A film, in (110) orientation, of CsS3Sn (about 7 Å thick, with Te for the outermost S) was studied in r2SCAN meta-GGA, where its VBM depth below vacuum equals 5.13 eV.
Within HSE12s, a (010)-oriented AsGaInN surface (Cm, no. 8) (9.2 Å film) (remark: doubtful: this k-mesh is coarse for a metal) is found to have a VBM depth below vacuum of 4.75 eV.
Within HSE06 hybrid DFT, a (100)-oriented BiCaRh surface (Pnma, no. 62) (3.6 Å film) (remark: doubtful: this k-mesh is coarse for a metal) is found to have a VBM depth below vacuum of 3.70 eV.
a (110)-oriented Pb2SSe3Sn2 surface (P4mm, no. 99) (11.9 Å film) was studied in DFT-LDA, where its VBM depth below vacuum equals 4.40 eV.
a (11-20)-oriented BiCsGaH surface (P3m1, no. 156) (6.8 Å film) was studied in HISS, where its VBM depth below vacuum equals 4.09 eV.
Within r2SCAN meta-GGA, a nanosheet of Br2Se2Zr (P-1, no. 2) (1 layer) is found to have a VBM depth below vacuum of 6.12 eV.
a (100)-oriented CGe3Sn2 surface (Imm2, no. 44) (7.8 Å film) was studied in DFT (PBEsol), where its VBM depth below vacuum equals 4.39 eV.
Within TASK, a (110)-oriented AuLaSn surface (F-43m, no. 216) (4.9 Å film) is found to have a VBM depth below vacuum of 2.86 eV.